Calculations on one impact of a neutral 50 eV Ar atom on pristine (-111) facet of m-HfO2 (incident along the normal, aimed at a point 0.1 Å from the middle of the widest gap between the top atoms, on a line that passes 0.30 Å from O 2.0 Å below the top and 1.78 Å from Hf 1.5 Å below the top, slab at 0 K) with r2SCAN molecular dynamics (remark: one trajectory, not a mean) yield an end-of-run kinetic energy of the non-escaping atoms at t = 285 fs of 14.31 eV, a potential energy change at the end of the simulation (285 fs) of 25.12 eV and an energy lost to the surrounding solid (modeled as damping) by the end of the simulation at 285 fs of 10.84 eV.

With r2SCAN molecular dynamics, we obtain for one impact of a neutral 25 eV He atom on bare (100) face of W (incident along the normal, on a line that passes 0.70 Å from W at the top and 1.57 Å from W 1.5 Å below the top, slab at 0 K) (remark: one trajectory, not a mean) an end-of-run kinetic energy of the non-escaping atoms at t = 101 fs of 0.45 eV, a potential energy change at the end of the simulation (101 fs) of 0.87 eV and an energy lost to the surrounding solid (modeled as damping) by the end of the simulation at 101 fs of 0.04 eV.

Calculations on one impact of a neutral 25 eV Ar atom on (2×1)-reconstructed silicon (100) surface with one bromine atom bonded to each dimer atom (incident along the normal, on a line that passes 0.53 Å from Si 2.5 Å below the top and 1.39 Å from Si 3.8 Å below the top, slab at 0 K) with r2SCAN molecular dynamics (remark: one trajectory, not a mean) yield an end-of-run kinetic energy of the non-escaping atoms at t = 540 fs of 6.48 eV, a potential energy change at the end of the simulation (540 fs) of 7.98 eV and an energy lost to the surrounding solid (modeled as damping) by the end of the simulation at 540 fs of 9.16 eV.

With r2SCAN molecular dynamics, we obtain for one impact of a neutral 6.8 eV Xe atom on bare Pt(111) (incident at 30° from the normal, on a line that passes 1.34 Å from Pt at the top and 1.09 Å from Pt at the top, slab at 0 K) (remark: one trajectory, not a mean) an end-of-run kinetic energy of the non-escaping atoms at t = 414 fs of 1.26 eV, a potential energy change at the end of the simulation (414 fs) of 1.47 eV and an energy lost to the surrounding solid (modeled as damping) by the end of the simulation at 414 fs of 0.66 eV.

Calculations on one impact of a neutral 5 eV Ar atom on (0001) plane of graphite (polar angle of incidence 60°, impact parameters of 1.74 Å and 1.03 Å with respect to two first-layer C atoms, surface temperature 0 K) with r2SCAN molecular dynamics (remark: the total energy wasn't well conserved; the error in the total energy is over a tenth of the energy lost; one trajectory, not a mean) yield an end-of-run kinetic energy of the non-escaping atoms at t = 244 fs of 0.98 eV, a potential energy change at the end of the simulation (244 fs) of 0.09 eV and an energy lost to the surrounding solid (modeled as damping) by the end of the simulation at 244 fs of 0.37 eV.

With r2SCAN molecular dynamics, we obtain for one impact of a neutral 75 eV Ar atom on two-dimensional MoS2 monolayer (incident along the normal, aimed at a point 0.1 Å from the middle of the widest gap between the top atoms, on a line that passes 1.73 Å from S at the top and 1.87 Å from S at the top, slab at 0 K) (remark: one trajectory, not a mean) an end-of-run kinetic energy of the non-escaping atoms at t = 384 fs of 9.02 eV, a potential energy change at the end of the simulation (384 fs) of 13.15 eV and an energy lost to the surrounding solid (modeled as damping) by the end of the simulation at 384 fs of 2.66 eV.